DFT-PBEsol predicts that LuCu2 (No. 74) (remark: not checked against measurements) has a ballistic conductance per area (across the (001) plane) of 0.527 ×10¹⁵ S/m², a ballistic conductance per area (across the (100) plane) of 0.749 ×10¹⁵ S/m², a ballistic conductance per area (across the (010) plane) of 0.519 ×10¹⁵ S/m², a ballistic conductance per area (across the (110) plane) of 0.740 ×10¹⁵ S/m², a ballistic conductance per area (across the (101) plane) of 0.706 ×10¹⁵ S/m² and a ballistic conductance per area (across the (011) plane) of 0.526 ×10¹⁵ S/m².